formula  case  theory  remark  ΔE of passivation with O2 and N2 molecular references at EF = E_midgap(GaN), negative = exothermic [eV]
substitutional O replacing the dangling-bond N of the Ga3 back-bonded site near a Si3N4–polar GaN interface  at a depth of 1.0 Å in GaN, measured from interface 2 between its N face (000-1) and Si3N4  HISS  one site in one model; the defect moves or rebonds away from this site; not checked against measurements  -3.72